compound & system & theory & remark & result \\
\hline
amorphous HfO2 with 6.7 OH per nm² & surface Hf atom (bonded to 6 O, and to Cl of the adsorbate; 3.2 Å below the adsorbate-free surface's top heavy atom) beside intact adsorbed MoOCl4, coverage 0.84 per nm² & PBEsol ΔSCF on r2SCAN+rVV10 geometries & its lab check passed, but had no case like this; one small patch, and a learned potential made the glass; its calibration, in a metal, may not carry over; at best metastable, as a reacted form is lower; a bond of the surface opens; less sure for a transition metal in a compound & Hf 4f7/2 binding energy (referenced to the vacuum level of the adsorbate-free surface, calibrated to one measured line) 20.71 eV \\
bare Si(100), with buckled dimers (p(2×2)) & Hf atom (bonded to 3 N and 5 C, and to Si of the surface) of intact adsorbed HfCp(NMe2)3, coverage 0.85 per nm² & r2SCAN ΔSCF on r2SCAN+rVV10 geometries & its lab check passed, but had no case like this; partly dissociated, with a bond stretched by over 18%; its calibration, in a metal, may not carry over; less sure, as electrons probably drifted into a level that the hole pulls down; less sure for a transition metal in a compound & Hf 4f7/2 binding energy (referenced to the vacuum level of the adsorbate-free surface, calibrated to one measured line) 21.60 eV \\
bare, unpassivated amorphous InGaZnO$_4$ & Hf atom (bonded to 3 N and 5 C, and to O of the surface) of intact adsorbed HfCp(NMe2)3, adsorbed at an areal density of 0.86/nm² & PBEsol ΔSCF on r2SCAN+rVV10 geometries & its lab check passed, but had no case like this; one small patch, and a learned potential made the glass; its calibration, in a metal, may not carry over; less sure for a transition metal in a compound & Hf 4f7/2 binding energy (referenced to the vacuum level of the adsorbate-free surface, calibrated to one measured line) 21.46 eV \\
surface-hydroxylated bixbyite-structured In$_2$O$_3$(111) bearing 3.4 bridge-bonded OH per nm² & Hf atom (in C9H24HfN3; bonded to 3 N, and to 2 O of the surface) of the adsorbed product of the step O-H* + Hf(NEtMe)4 → O-Hf(NEtMe)3* + HNEtMe, adsorbed at an areal density of 0.56/nm² & r2SCAN ΔSCF on r2SCAN+rVV10 geometries & its lab check passed, but had no case like this; its calibration, in a metal, may not carry over; the product may have lower forms; less sure for a transition metal in a compound & Hf 4f7/2 binding energy (referenced to the vacuum level of the adsorbate-free surface, calibrated to one measured line) 19.37 eV \\
(0001) surface of β-Si$_3$N$_4$ with NH$_2$ and NH coverages of 6.0 and 6.0 nm⁻² & Hf atom (in C9H17HfN2; bonded to 2 N and 5 C, and to N of the surface) of the adsorbed product of the step N-H* + HfCp(NMe2)3 → N-Hf(C5H5)(NMe2)2* + HNMe2, adsorbed at an areal density of 0.67/nm² & PBEsol ΔSCF on r2SCAN+rVV10 geometries & its lab check passed, but had no case like this; its calibration, in a metal, may not carry over; the product may have lower forms; less sure for a transition metal in a compound & Hf 4f7/2 binding energy (referenced to the vacuum level of the adsorbate-free surface, calibrated to one measured line) 19.47 eV \\
InP(110) (clean surface) & Hf atom (in Cl3Hf; bonded to 3 Cl, and to P of the surface) of the adsorbed product of the step HfCl4 → HfCl3* + Cl*, adsorbed at an areal density of 0.68/nm² & HSE06 ΔSCF on r2SCAN+rVV10 geometries & its lab check passed, but had no case like this; its calibration, in a metal, may not carry over; the product may have lower forms; less sure, as electrons probably drifted into a level that the hole pulls down; less sure for a transition metal in a compound & Hf 4f7/2 binding energy (referenced to the vacuum level of the adsorbate-free surface, calibrated to one measured line) 22.17 eV \\
a-SiO$_2$ (4.1 OH/nm²) & Hf atom (bonded to 4 F, and to 2 O of the surface) of intact adsorbed HfF4, adsorbed at an areal density of 0.69/nm² & HSE06 ΔSCF on r2SCAN+rVV10 geometries & its lab check passed, but had no case like this; one small patch, and a learned potential made the glass; the surface is metastable, as it has a lower form; its calibration, in a metal, may not carry over; less sure for a transition metal in a compound & Hf 4f7/2 binding energy (referenced to the vacuum level of the adsorbate-free surface, calibrated to one measured line) 23.32 eV \\
hydroxylated alpha-phase Al$_2$O$_3$ (0001) with 15.3 × 10¹⁴ bridging OH groups per cm² & Hf atom (bonded to 4 I, and to 3 O of the surface) of intact adsorbed HfI4, adsorbed at an areal density of 0.73/nm² & r2SCAN ΔSCF on r2SCAN+rVV10 geometries & its lab check passed, but had no case like this; its calibration, in a metal, may not carry over; less sure for a transition metal in a compound & Hf 4f7/2 binding energy (referenced to the vacuum level of the adsorbate-free surface, calibrated to one measured line) 21.23 eV \\
bare NiSi(010), in the setting Pnma, whose b is the shortest axis & Hf atom (bonded to 4 Cl, and to 2 Ni and Si of the surface) of intact adsorbed HfCl4, coverage 0.89 per nm² & PBEsol ΔSCF on r2SCAN+rVV10 geometries & its lab check passed, but had no case like this; the thin slab distorts; the surface is metastable, as it has a lower form; its calibration, in a metal, may not carry over; less sure for a transition metal in a compound & Fermi-referenced Hf 4f7/2 XPS binding energy calibrated to a single measured peak 16.03 eV \\
bare Pt(111) & Hf atom (in Cl3Hf; bonded to 3 Cl, and to 3 Pt of the surface) of the adsorbed product of the step HfCl4 → HfCl3* + Cl*, coverage 0.94 per nm² & PBEsol ΔSCF on r2SCAN+rVV10 geometries & its lab check passed, but had no case like this; the program warned about the relaxation's electronic state; its calibration, in a metal, may not carry over; the product may have lower forms; less sure for a transition metal in a compound & Fermi-referenced Hf 4f7/2 XPS binding energy calibrated to a single measured peak 15.38 eV \\
Ge(100)-(2×1) with every dimer capped by one OH and one H, the OH groups aligned on one side of the row & Hf atom (in C9H24HfN3; bonded to 3 N, and to O of the surface) of the adsorbed product of the step O-H* + Hf(NEtMe)4 → O-Hf(NEtMe)3* + HNEtMe, adsorbed at an areal density of 0.78/nm² & r2SCAN ΔSCF on r2SCAN+rVV10 geometries & its lab check passed, but had no case like this; its calibration, in a metal, may not carry over; the product may have lower forms; less sure for a transition metal in a compound & Hf 4f7/2 binding energy (referenced to the vacuum level of the adsorbate-free surface, calibrated to one measured line) 19.96 eV \\
clean (001) face of TiSi$_2$ in the C54 structure & Hf atom (bonded to 3 N and 2 C, and to 2 Si of the surface) of intact adsorbed HfCp(NMe2)3, adsorbed at an areal density of 0.64/nm² & r2SCAN ΔSCF on r2SCAN+rVV10 geometries & its lab check passed, but had no case like this; the thin slab distorts; the surface is metastable, as it has a lower form; partly dissociated, with a bond stretched by over 18%; its calibration, in a metal, may not carry over; less sure for a transition metal in a compound & Fermi-referenced Hf 4f7/2 XPS binding energy calibrated to a single measured peak 15.60 eV \\
adsorbate-free Rh(111) & Hf atom (bonded to 4 Cl, and to 3 Rh of the surface) of intact adsorbed HfCl4, adsorbed at an areal density of 1.01/nm² & r2SCAN ΔSCF on r2SCAN+rVV10 geometries & its lab check passed, but had no case like this; its calibration, in a metal, may not carry over; less sure for a transition metal in a compound & Fermi-referenced Hf 4f7/2 XPS binding energy calibrated to a single measured peak 15.63 eV \\